Simulation summary

rhombohedral Pb3Bi2Te2Se4 (R-3m) by r2SCAN+rVV10 shifted to the HSE06 gap => calculated energy difference ΔE (absorption onset minus band gap) 0.54 eV, optical absorption edge at 10 μm⁻¹ (direct transitions only) 1.72 eV, direct optical absorption coefficient α at λ = 589 nm 27 per μm, ideal PCE at 0.5 μm absorber thickness (direct transitions only) 17.9 %
orthorhombic BaAu2SnSe4 (C2221) by r2SCAN+rVV10 shifted to the HSE06 gap => calculated energy difference ΔE (absorption onset minus band gap) 0.10 eV, optical absorption edge at 10 μm⁻¹ (direct transitions only) 2.28 eV, direct optical absorption coefficient α at λ = 589 nm 4.7 per μm, ideal PCE at 0.5 μm absorber thickness (direct transitions only) 28.1 %